Simulation summary

## β-Si$_{3}$N$_{4}$(0001) covered with Cl (6.0 nm⁻²) and NH (6.0 nm⁻²), reaction Cl* + MoF6 → F* + MoF5Cl, surface cell area 1.50 nm²
r2SCAN+rVV10 results
Mo-Cl distance at the transition state (a bond that the reaction forms): 2.54 Å
F-Si distance at the transition state (a bond that the reaction forms): 1.91 Å
Cl-Si distance at the transition state (a bond that the reaction breaks): 2.50 Å
lower bound on the transition state's imaginary frequency: 110 cm-1